Simulation summary

When La3SbO7 (Cmcm) is calculated with r2SCANh, the net moment is 0.00 μB/atom.
We ran DFT (r2SCAN) on KFeO2 (I-42d) and found that its net moment is 0.00 μB/atom.
When V<sub>2</sub>Si<sub>2</sub>O<sub>7</sub> (P-1) is calculated with r2SCAN+U, the net moment is 0.00 μB/atom.
When NbHfB<sub>4</sub> (Immm) is calculated with DFT (r2SCAN), the net moment is 0.00 μB/atom.
When Ga<sub>3</sub>CuP<sub>2</sub>Se<sub>2</sub> (Fmm2) is calculated with r2SCAN+rVV10, the net moment is 0.00 μB/atom.
When MgAg<sub>2</sub>GeTe<sub>4</sub> (I-42m) is calculated with r2SCAN+rVV10, the net moment is 0.00 μB/atom.
We ran rev-vdW-DF2 on Ge<sub>5</sub>Te<sub>6</sub> (R-3m) and found that its net moment is 0.00 μB/atom.
We ran r2SCAN+U on BaCoPO<sub>4</sub>F (P2<sub>1</sub>2<sub>1</sub>2<sub>1</sub>) and found that its net moment is 0.00 μB/atom.
We ran DFT (r2SCAN) on Ag<sub>2</sub>TeS<sub>3</sub> (Cc) and found that its net moment is 0.00 μB/atom.
We ran HSE06+D3 on Sn<sub>4</sub>GeTe<sub>4</sub>Se (R3m) and found that its net moment is 0.00 μB/atom.
We ran HSE06+D3 on hexagonal zinc metatitanate and found that its net moment is 0.00 μB/atom.
When Y3Ni2Ga7 (Cmmm) is calculated with DFT (r2SCAN), the net moment is 0.00 μB/atom.